{"formula": "1T-PtS2", "sg": "P-3m1", "xc": "HSE06+D3(BJ)", "remark": "doubtful: it relaxed to a cell whose proportions differ from the given one's by over 8%", "calculated widest band gap in the vicinity of the Fermi level [eV]": 0.606, "calculated E_gap (HOMO-LUMO) [eV]": 0.606, "experimental value": "band gap = 0.95 eV (layer-type structure)"}
{"formula": "Rb2KRhCl6", "sg": "P-3m1", "xc": "PBEsol", "elastic tensor component C33 [GPa]": 22.10, "elastic tensor component C44 [GPa]": 4.45, "Hill-averaged Poisson ratio": 0.222, "vL (polycrystal) [km/s]": 2.554, "transverse acoustic velocity vT in polycrystalline form [km/s]": 1.527, "Debye characteristic temperature from elastic data [K]": 158.5}
{"formula": "Mo3NiB3", "sg": "No. 63", "case": "tantalum at the molybdenum position (TaMo) (15-fold site), 1 in 18", "xc": "vdW-DF2", "remark": "doubtful: it includes the strain energy of another functional's geometry", "ΔE_sub [eV]": -0.67}
{"formula": "Ni5Cu", "sg": "P4/mmm", "case": "(101) surface, 9.6 Å film", "xc": "PET-OMat-S (machine-learned potential)", "γ_surf [J/m2]": 2.24}
{"formula": "Mg2CuGaSe4", "sg": "No. 121", "xc": "DD-r2SCANH", "calculated widest band gap in the vicinity of the Fermi level [eV]": 2.558, "calculated E_gap (HOMO-LUMO) [eV]": 2.558}
{"formula": "Ba4RhO6", "sg": "I4/mmm", "case": "Sr substituting for Ba (6-fold site), 1 in 12", "xc": "r²SCAN", "N(E) within ~0.4 eV of EF [states/eV per atom]": 0.348}
{"formula": "Sc3RhAl3Si2(10-10) surface", "sg": "No. 189", "case": "22.8 Å film", "xc": "HSE06", "calculated band gap [eV]": 0.00}
{"formula": "La3GaC", "sg": "C2/m", "xc": "r²SCAN", "lattice parameter along the a axis [Å]": 15.67, "length of lattice vector b [Å]": 3.809, "c-axis length [Å]": 8.908, "volumetric mass density [g/cm3]": 6.238, "average nearest-neighbor distance ⟨dNN⟩ [Å]": 2.652, "conventional unit cell angle β [degrees]": 93.61}
{"formula": "Ca3PtAl3Sn2(10-10) surface", "sg": "No. 189", "case": "18.8 Å film", "xc": "HSE06", "work function φ [eV]": 3.36}
{"formula": "TaW4Mo3", "sg": "No. 47", "case": "rhenium at the molybdenum position (ReMo) (site 1 of 2), 1 in 12", "xc": "PBEsol", "N(E) within ~0.4 eV of EF [states/eV per atom]": 0.472}
{"formula": "RbSb(010) surface", "sg": "No. 14", "case": "10.7 Å film", "xc": "HSE06", "E_vac − E_CBM [eV]": 2.85}
{"formula": "CoIr2Ni3GeSi5", "sg": "Pmm2", "xc": "MACE-MPA-0 (machine-learned potential)", "bulk modulus B [GPa]": 171}
{"formula": "Zr2AgSe4", "sg": "I41/amd", "case": "W substituting for Zr, 1 in 8", "xc": "optB86b-vdW", "remark": "doubtful: it includes the strain energy of another functional's geometry", "ΔE_sub [eV]": 3.29}
{"formula": "MoCr8", "case": "(101)-cut slab, about 8 Å thick ({310} on the underlying cubic axes), with W for the outermost Cr", "xc": "r²SCAN", "work function φ [eV]": 4.17}
{"formula": "rutile germanium dioxide", "case": "iridium at the germanium position (IrGe), 1 in 16", "xc": "PBEsol", "ΔE_sub [eV]": 3.28}
{"formula": "Yb5Si3(10-11) surface", "sg": "No. 193", "case": "7.1 Å film", "xc": "PET-OMat-S (machine-learned potential)", "remark": "doubtful: the cells may differ in a second way, such as a distortion that only some of them made, so their differences needn't come from the stated change", "γ_surf [J/m2]": 1.30}
{"formula": "Ta4Co3", "sg": "P6/mmm", "case": "neutral B interstitial, 28-atom cell, Co-rich", "xc": "SevenNet-0 (machine-learned potential)", "energy of formation [eV]": -0.36}
{"formula": "AuTeH", "sg": "No. 2", "case": "neutral hydrogen vacancy defect (VH), 36-atom cell, from the pure elements", "xc": "rVV10", "energy of formation [eV]": 1.18}
{"formula": "FeCuSb2Te2", "sg": "No. 26", "xc": "SOGGA", "remark": "not the ground state", "volume per atom [Å^3/atom]": 27.2}
{"formula": "cadmium oxide(101) surface", "sg": "No. 140", "case": "8.0 Å film", "xc": "r2SCAN+rVV10", "calculated band gap [eV]": 0.87, "experimental value": "bulk CdO (Fm-3m): optical gap = 2.1 eV (mostly optical data, may exceed electronic gap)"}
{"formula": "wurtzite gallium phosphide", "case": "vanadium at the gallium position, 1 in 18", "xc": "r²SCAN", "ΔE_sub [eV]": 0.70}
{"formula": "LaRu2Ge2", "sg": "I4/mmm", "case": "(100) surface, 6.4 Å film", "xc": "LDA", "calculated band gap [eV]": 0.00}
{"formula": "Ba2SrRuSb2O6", "sg": "No. 164", "xc": "PBEsol", "N(E) within ~0.4 eV of EF [states/eV per atom]": 0.365}
{"formula": "CaHfV2O8", "sg": "No. 119", "xc": "PBEsol", "electron effective mass [m0]": 0.93}